First-principles data

According to HSE06 ΔSCF on r2SCAN geometries, osmium on the tin site in tetragonal rutile SnO2 (charge +2, atom: Sn with 6 O at 2.04 to 2.25 Å, 3.8 Å from the defect) (remark: such values missed their lab check, which had only other elements) has a Sn 3d binding energy shift with respect to the pristine bulk of 0.77 eV.